Computed values

* bare ruthenium (0001) substrate compared with a beta-Si₃N₄ (0001) substrate exposing 6.0 OH and 6.0 NH sites per nm², initial uptake of bis(ethylcyclopentadienyl)ruthenium with no inhibitor, at 10 Pa precursor: transition-state theory on optB88-vdW//r²SCAN+rVV10 (no better than guessing on published processes) (remark: r2SCAN+rVV10 missed its lab check on sticking probabilities; first steps on ideal surfaces, not a film's selectivity; the slab has a lower form; this approach missed its lab check on selectivity; uptake on Ru(0001) may be too high) decades of uptake selectivity, Ru(0001) over hydroxylated Si₃N₄, at 150 °C 19.1, decades of uptake selectivity, Ru(0001) over hydroxylated Si₃N₄, at 250 °C 15.2, decades of uptake selectivity, Ru(0001) over hydroxylated Si₃N₄, at 350 °C 12.5